Simulation summary

gaseous IrCp(vtms)(CO), name: carbonyl(cyclopentadienyl)(vinyltrimethylsilane)iridium; B2GP-PLYP-D3(BJ)//ωB97X-D3(BJ) (remark: not checked against measurements; the ion is at best metastable); vertical detachment energy of the anion: 1.48 eV
gaseous BMe2(Me-amd), name: (N,N'-dimethylacetamidinato)dimethylborane; ωB97M-V//ωB97X-D3(BJ) (remark: not checked against measurements; the ion is at best metastable); vertical detachment energy of the anion: 0.49 eV
gaseous FeI2(CO)2, name: dicarbonyldiiodoiron; CCSD(T)//ωB97X-D3(BJ) (remark: not checked against measurements; probably a little low, as the bonds to iodine come out too short); vertical detachment energy of the anion: 3.18 eV
gaseous Fe(CO)4(PMe3), name: tetracarbonyl(trimethylphosphine)iron; r²SCAN-D4//ωB97X-D3(BJ) (remark: not checked against measurements); anion VDE (anion is a weakly bound complex of fragments): 3.23 eV
gaseous BMe3(SMe2), name: (dimethyl sulfide)trimethylboron; CCSD(T)//ωB97X-D3(BJ) (remark: not checked against measurements; the ion is at best metastable); anion VDE (anion is a weakly bound complex of fragments): 3.13 eV
gaseous Si(SiMe3)F3, name: trifluoro(trimethylsilyl)silane; CCSD(T)//ωB97X-D3(BJ) (remark: not checked against measurements; the ion is at best metastable); vertical detachment energy of the anion: 1.01 eV
gaseous AlMe2(Me-amd), name: (N,N'-dimethylacetamidinato)dimethylaluminium; CCSD(T)//ωB97X-D3(BJ) (remark: not checked against measurements; the ion is at best metastable); vertical detachment energy of the anion: 0.41 eV